Simulation summary

HSE gives a fluorine–hydrogen defect pair (F_O–H_i) in α-quartz germanium oxide (space group No. 152) (charge +1, spin 1/2, about C1 symmetry, nucleus: F with 1 Ge at 1.72 Å, part of the defect, 3.08 Å from the atom with the most spin) (remark: this charge is never the stable one; in a test radical the isotropic part was over 25% off the all-electron value) a ¹⁹F principal hyperfine coupling constant (smallest in magnitude) of 4.40 MHz, an intermediate-magnitude principal value of the ¹⁹F hyperfine tensor of 4.57 MHz, a largest-magnitude principal value of the ¹⁹F hyperfine tensor of 8.39 MHz and an A_FC^core(¹⁹F) of 0.07 MHz.
r²SCAN gives a Ga atom (bonded to 4 O; 3.77 Å from the defect) at an O vacancy (charge 0; the missing O was bonded to 1 In and 2 Ga; nearest metals In at 1.3 Å, Ga at 1.6 Å, In at 3.5 Å, Ga at 3.5 Å and Ga at 3.5 Å) in a-In-Ga-O (cation ratio In:Ga = 1:1) (remark: not checked against measurements; a learned potential made the glass; includes a lasting rearrangement of the glass; with the core hole its sign may differ) a Ga 1s BE shift (initial state only) vs. mean Ga BE of the defect-free film of -0.16 eV and a Ga 1s BE shift (initial state only, same atom, defective minus pristine) of -0.05 eV.
optB88-vdW//rev-vdW-DF2 gives Al(CH3)2 adsorbed on Al/Ni-terminated NiAl(110) precovered with 3.0 (EtCp) per nm² (1.64 nm² cell) (remark: the same calculation in rev-vdW-DF2 missed its lab check on clean surfaces) a formation energy (reference species: Al(s), CH4(g), H2(g)) of 0.79 eV.
HSE gives strontium substituting for gallium (Sr_Ga) in beta-gallia (space group No. 12) (charge 0, spin 1/2, on the Ga site with 6 O at a mean 2.00 Å, about C1 symmetry, nucleus: Ga with 6 O at 1.93 to 2.08 Å, 3.25 Å from the atom with the most spin) (remark: a lower, rearranged state exists; the isotropic part lacks core polarization) a Fermi contact term for ⁶⁹Ga of -27.3 MHz and an anisotropic part (A∥ − a_iso)/2 of the ⁶⁹Ga hyperfine interaction of 0.35 MHz.
r²SCAN on r²SCAN+rVV10 geometries gives an unsupported 6-cation-layer (001) slab cleaved from ferroelectric o-ZrO2 (Pca21) (P along c, 1×2 supercell, 2 × (OH⁻ on the P+ face, H⁺ on the P− face), 1 Al_Zr and 1 F_O per 53 Å² cell, dopants in the central layers) (remark: not checked against measurements; includes a rearrangement of a face) an E_sol per Al (corundum + HF → monoclinic ZrO2 + H2O) of -0.315 eV per Al.
optB88-vdW//rev-vdW-DF2 predicts that CHCHCCH(O)CH2CH2CC* + O* → CHCHCCH(O)CH2CHCC* + OH* on Rh(100) (remark: not checked against measurements) has a surface reaction energy ΔE, each adsorbate in its own cell of 0.53 eV.
r²SCAN+rVV10 gives the band of the Ge-H stretch of GeH bonded to three Ge (2 modes per cell) beside the reacting site before the step BH3(g) → BH2* + H* (at two bonded surface atoms (bare Ge and bare Ge)) on Ge(110) surface with all other sites capped by H (1.4 nm² surface cell) (remark: not checked against measurements) a surface-normal component of the infrared intensity per cell of 35 km/mol.
r²SCAN predicts that Hf at the Cu(111)‖3C-SiC(111) coincidence interface, SiC being Si-terminated (solute coverage 1 atom per 0.72 nm², 13:9 coincidence cell, 13.9° rotation, SiC strained -1.4% and -1.4%) (remark: not checked against measurements; an idealized interface, with no sites tried inside the SiC; the conductor would break within itself first) has a ΔE_seg (free surface) for a solute moving from a bulk Cu substitutional site onto the Cu fracture surface, negative if bound of -0.25 eV.
HSE predicts that near-interface N vacancy in Si2N2O/Si(001) (2.4 Å inside amorphous Si2N2O from interface 1, site with 3 bonds to Si, E_F set at E_V of Si, exchange with N2 molecules) (remark: one site in one model; not checked against measurements) has a defect formation energy E_f for q = 0 of 4.10 eV and a defect formation energy E_f for q = -1 of 4.90 eV.
GGA-PBEsol gives Ti5Si3 (pentatitanium trisilicide) (space group No. 193) (Mn5Si3 prototype, [0001] tensile loading, all other stresses zero) (remark: past the first instability in r2SCAN) a tensile stress (true) at 10% extension of 19.5 GPa, a tensile stress (true) at 12.5% extension of 22.2 GPa, a tensile stress (true) at 15% extension of 24.1 GPa, a tensile stress (true) at 17.5% extension of 25.3 GPa, a tensile stress (true) at 20% extension of 26.0 GPa and a tensile stress (true) at 22.5% extension of 26.1 GPa.
B3LYP-D4/C-PCM predicts that the intermediate in the aqueous cleavage of the Si-N bond of Si(NH2)2(OH)-NHSiH3 (a cluster model of silicon nitride) by F⁻ (no further explicit waters, etchant at 1 mol/L, associative path; at this point: adduct) has a Si–N_LG distance (LG: leaving group) of 1.766 Å, a silicon–fluorine distance in the new bond of 1.805 Å and a ∠(new ligand–central atom–leaving group) of 86 °.
r²SCAN gives vacancy-mediated migration of yttrium in Pd2Si (palladium silicide) (space group No. 189) (Pd-site species + V_Pd pair, chemical-potential range cut off by elemental precipitation or spontaneous vacancies, stability against other compounds not imposed) (remark: this method missed its lab check; diffusion in real samples may be far faster) a Pd-rich activation energy for diffusion via equilibrium vacancies of 2.47 eV and a Si-rich activation energy for diffusion via equilibrium vacancies of 1.43 eV.
PBEsol on HSE06 geometries gives a zirconium–lithium defect pair (Zr_Si–Li_i) in quartz (silicon dioxide) (space group No. 154) (charge 0, spin 1/2, about C2 symmetry, nucleus: O with 1 Si at 1.59 Å and 1 Zr at 1.95 Å, 1.95 Å from the atom with the most spin, mean of 2 alike) an isotropic hyperfine interaction with the oxygen-17 nucleus of 1.01 MHz, an anisotropic ¹⁷O hyperfine coupling constant b (A∥ = a + 2b) of -1.35 MHz, an eQV_zz/h at the ¹⁷O nucleus of -2.22 MHz and a net unpaired spin inside the atomic Voronoi polyhedron of 0.032 electrons.
RPBE//rev-vdW-DF2 gives SiFI3(ads) → SiI3(ads) + F(ads) on CoSi2(110) with mixed Co/Si termination (remark: not checked against measurements) a surface reaction energy ΔE, each adsorbate in its own cell of -0.81 eV.
HSE06 ΔSCF on r²SCAN+rVV10 geometries predicts that a C atom (in C9H17N2Zr; bonded to 3 H and N; one of 4 alike) of the adsorbed product of the step ZrCp(NMe2)3 → Zr(C5H5)(NMe2)2* + NMe2* on bare (10-10) facet of hexagonal wurtzite ZnO (adsorption density 0.75 nm⁻²) (remark: its lab check passed, but had no case like this; the product may have lower forms) has a C 1s BE (vs. E_vac of the adsorbate-free surface, one-point calibration to experiment) of 290.75 eV.
HSE gives an aluminum–niobium defect pair (Al_Hf–Nb_Hf) in monoclinic hafnium dioxide (charge +1, spin 1/2, about C1 symmetry, nucleus: Hf with 7 O at 2.03 to 2.32 Å, 2.32 Å from the atom with the most spin) (remark: a lower, rearranged state exists; the isotropic part lacks core polarization) a ¹⁷⁷Hf Fermi contact hyperfine interaction of -13.9 MHz and an axial part (A∥ − A_iso)/2 of the ¹⁷⁷Hf hyperfine tensor of -0.77 MHz.
HSE gives W on Ga's site with added H near the interface of amorphous Al2O3 on β-Ga2O3(-201) (7.0 Å into the β-Ga2O3 from interface 1) (remark: one site in one model; the passivant doesn't stay bonded at the defect; this method missed its lab check) an isotropic part of the 183W hyperfine tensor at the atom with the largest spin, charge state +3 of -97.1 MHz.
r²SCAN gives a Ga atom (bonded to 5 O; 3.84 Å from the defect) at an O vacancy holding one H (charge +1; as H on metal; the missing O was bonded to 3 Ga; nearest metals Ga at 1.9 Å, Ga at 2.0 Å, Ga at 2.1 Å, Ga at 3.0 Å and Ga at 3.5 Å) in a-Ga-Zn-O (cation ratio Ga:Zn = 5:1) (remark: not checked against measurements; a learned potential made the glass; without the cell's charged background, about 0.2 eV higher per unit of positive charge; with the core hole its sign may differ) a Ga 1s BE shift (initial state only) vs. mean Ga BE of the defect-free film of 0.37 eV and a Ga 1s BE shift (initial state only, same atom, defective minus pristine) of 0.04 eV.
HSE06-D3(BJ)//r²SCAN+rVV10 gives the reaction SiHCl3(g) → SiCl3* + H* (dissociative adsorption; SiCl3 goes to the Sn atom and H to the Ge atom) at neighbouring atoms of two dimers in one row (bare Ge and bare Sn) on clean Ge(001)-(2×1) (2.56 nm² supercell) (remark: not checked against measurements) an adsorption energy prior to reaction, negative for binding of -0.60 eV and an energy change on going from the separated reactants to the product of -1.24 eV.
RPBE//rev-vdW-DF2 gives AlH(CH3) adsorbed on Al-terminated RuAl(100) precovered with 2.5 Me-amd per nm² (1.61 nm² cell, Me-amd: N,N'-dimethylacetamidinate) (remark: the same calculation in rev-vdW-DF2 missed its lab check on clean surfaces; the clean surface's cell may differ in width) an E_ads − E_ads(clean surface), positive if weaker of 0.50 eV.
r²SCAN with a full core hole gives an O atom (neighbours Ga at 1.82 Å (which has 4 O), Zn at 1.93 Å (4 O), In at 2.04 Å (5 O)) in amorphous mixed oxide of indium, gallium and zinc in the atomic proportions 1:1:2 (defect-free, melt-quenched sample 5, broadened by 1 eV, energy scale aligned to the experimental peak of ZnO) (remark: such values missed their lab check; a learned potential made the glass) an oxygen K-edge photoabsorption onset (defined by σ reaching 0.25 Mb) of 531.97 eV, a centre of gravity of the oxygen K-edge X-ray absorption spectrum over 528–548 eV of 538.82 eV, an energy of the 1st of 3 peaks in the oxygen K-edge X-ray absorption spectrum of 534.5 eV, an O K-edge NEXAFS peak energy (2nd peak out of 3) of 536.9 eV and an O K-edge absorption peak energy (3rd of 3 peaks) of 540.9 eV.
TASK on r²SCAN geometries gives ZnSe (F-43m) with In replacing 3.12% of the Zn atoms (6.9×10²⁰ cm⁻³) (periodic dopants in the neutral charge state, lattice vectors of the r2SCAN-relaxed undoped host, spin-orbit effects omitted) (remark: not checked against measurements; its carriers are neither clearly free nor bound) a theoretical average energy of the spin-majority In s gap state, referenced to the valence-band maximum of 2.57 eV, a theoretical bottom of the majority-spin In s level in the gap above the valence band edge of 2.35 eV, a theoretical top of the spin-majority In s states within the gap relative to the valence band maximum of 2.63 eV, a filling fraction of the majority-spin In s state in the bandgap of 100 % and an In projection of the majority-spin In s-like in-gap band of 33 %.
optB88-vdW//rev-vdW-DF2 predicts that the I-transfer step from adsorbed CH3CH2I to the Cu(111) surface, CH3CH2I* → C2H5* + I* (remark: not checked against measurements) has a surface reaction energy ΔE, each adsorbate in its own cell of -0.62 eV.
r²SCAN gives an H atom (neighbours Ga at 1.52 Å (which has 3 O); nearest O at 2.44 and 2.44 Å) at interstitial H (charge -1; as H on metal; nearest metals Ga at 1.5 Å, Ga at 2.6 Å, Ga at 2.7 Å, In at 2.8 Å and Ga at 3.1 Å) in a-In-Ga-O (cation ratio In:Ga = 1:5) (remark: such values missed their lab check, which had only other elements; a learned potential made the glass; usually not the lowest form at this charge; includes a lasting rearrangement of the glass) a ²H NMR quadrupolar coupling parameter C_Q of 0.089 MHz and an EFG tensor asymmetry of 0.08.